First-principles data

Within DFT-PBEsol, InAl3P3Sb [No. 25] (remark: without LO-TO splitting) is found to have a highest phonon wavenumber at q = 0 (without LO–TO splitting) of 419 1/cm.
Within PET-OMAD-S (machine-learned potential), ZrZnAg [No. 107] (remark: without LO-TO splitting) is found to have a highest phonon wavenumber at q = 0 (without LO–TO splitting) of 190 1/cm.
Ga2Te5 [I4/m] was studied in DFT (LDA) (remark: without LO-TO splitting), where its highest phonon wavenumber at q = 0 (without LO–TO splitting) equals 232 1/cm.
Within DFT-PBEsol, TiCoAl5 [No. 123] (remark: without LO-TO splitting) is found to have a highest phonon wavenumber at q = 0 (without LO–TO splitting) of 383 1/cm.
ZrPd3Si2 [No. 191] was studied in BEEF-vdW (remark: without LO-TO splitting), where its highest phonon wavenumber at q = 0 (without LO–TO splitting) equals 387 1/cm.
Within DFT-r2SCAN, BaAg2Se2 [No. 164] (remark: without LO-TO splitting) is found to have a highest phonon wavenumber at q = 0 (without LO–TO splitting) of 160 1/cm.
Hg3ZnTe4 [No. 38] was studied in Stillinger-Weber (force field) (remark: without LO-TO splitting), where its highest phonon wavenumber at q = 0 (without LO–TO splitting) equals 253 1/cm.
Within Stillinger-Weber (force field), Zn6SeSTe4 [No. 23] (remark: doubtful: it relaxed to a cell whose proportions differ from the given one's by over 8%; without LO-TO splitting) is found to have a highest phonon wavenumber at q = 0 (without LO–TO splitting) of 389 1/cm.